Calculated properties

α-cristobalite SiO2(101) with 4.9 single silanols per nm², reaction O-WF5* + N2H4 → O-WF4(NHNH2)* + HF (co-reactant's ligand exchange; following O-H* + WF6 → O-WF5* + HF; the grafted W is bonded to one O of the surface), 1.63 nm² cell / transition-state theory on HSE06-D3(BJ)//r2SCAN+rVV10 (remark: r2SCAN+rVV10 missed its lab check on barriers; a higher saddle may lie on the way; a lower path may exist) / log₁₀ of the first-order rate constant for reaction from the adsorbed state, in s⁻¹, at 300 °C: -0.1 / log₁₀ of the first-order rate constant for reaction from the adsorbed state, in s⁻¹, at 400 °C: 1.5
β-Si3N4(0001) (NH2: 6.0/nm², NH: 6.0/nm²), reaction N-Ta(NMe2)4* + N2H4 → N-Ta(NMe2)3(NHNH2)* + HNMe2 (co-reactant's ligand exchange; following N-H* + Ta(NMe2)5 → N-Ta(NMe2)4* + HNMe2; the grafted Ta is bonded to one NH of the surface), 1.50 nm² supercell / transition-state theory on HSE06-D3(BJ)//r2SCAN+rVV10 (remark: r2SCAN+rVV10 missed its lab check on barriers; a higher saddle may lie on the way) / log10 of the first-order rate constant in s⁻¹ for barrier crossing from the adsorbed state at 100 °C: -5.1 / log10 of the first-order rate constant in s⁻¹ for barrier crossing from the adsorbed state at 200 °C: -1.4 / log10 of the first-order rate constant in s⁻¹ for barrier crossing from the adsorbed state at 300 °C: 1.1 / log10 of the first-order rate constant in s⁻¹ for barrier crossing from the adsorbed state at 400 °C: 2.8